## Mo6FeRh3N2 (P21)
r²SCAN results
nearest-neighbour Mo–N distance: 2.10 angstrom
nearest-neighbour Fe–Rh distance: 2.46 angstrom
Rh–Rh nearest-neighbor distance: 2.58 angstrom

## tetragonal Zr2Ni2SnSb (zirconium nickel tin antimonide) (I-42d, no. 122)
r²SCAN results
nearest-neighbour Ni–Sb distance: 2.63 angstrom
nearest-neighbour Zr–Ni distance: 2.65 angstrom
nearest-neighbour Ni–Sn distance: 2.66 angstrom

## monoclinic Na2MgNpS4 (sodium magnesium neptunium sulfide) (P2/m, no. 10)
r²SCAN results
nearest-neighbour Mg–S distance: 2.65 angstrom
nearest-neighbour Np–S distance: 2.65 angstrom
nearest-neighbour Na–S distance: 2.87 angstrom

## orthorhombic MoNdO4Cl (Pbam, no. 55)
r²SCAN results
nearest-neighbour Mo–O distance: 1.74 angstrom
nearest-neighbour Nd–O distance: 2.40 angstrom
nearest-neighbour Nd–Cl distance: 2.79 angstrom

## SrYAl (Cmcm)
r²SCAN results
Al–Al nearest-neighbor distance: 2.66 angstrom
nearest-neighbour Y–Al distance: 3.12 angstrom
nearest-neighbour Sr–Al distance: 3.38 angstrom

## monoclinic CsPuCl4 (cesium plutonium chloride) (P2_1/c, no. 14)
r2SCAN+U results
nearest-neighbour Pu–Cl distance: 2.66 angstrom
nearest-neighbour Cs–Cl distance: 3.44 angstrom

## monoclinic K2MgFeCl6 (potassium magnesium iron chloride) (C2/m, no. 12)
r2SCAN+U results
nearest-neighbour Fe–Cl distance: 2.43 angstrom
nearest-neighbour Mg–Cl distance: 2.48 angstrom
nearest-neighbour K–Cl distance: 3.18 angstrom

## tetragonal BaSnSb2 (barium tin antimonide) (I4/mcm, no. 140)
r2SCAN+rVV10 results
nearest-neighbour Sn–Sb distance: 2.88 angstrom
nearest-neighbour Ba–Sb distance: 3.62 angstrom